First-principles data

DD-PBE0 on HSE06 geometries gives a N dopant on an O site paired with a Si dopant on an Y site (N$_{O}$–Si$_{Y}$) in cubic Y$_{2}$O$_{3}$ (charge +3, spin 1/2, on the Y site with 6 O at a mean 2.28 Å, about C1 symmetry, nucleus: Y with 6 O at 2.18 to 2.47 Å, 3.37 Å from the atom with the most spin) (remark: the isotropic part lacks core polarization) an A$_{iso}$(⁸⁹Y) of -5.88 MHz and an axial component b of the ⁸⁹Y hyperfine tensor (where A∥ = a + 2b) of -0.85 MHz.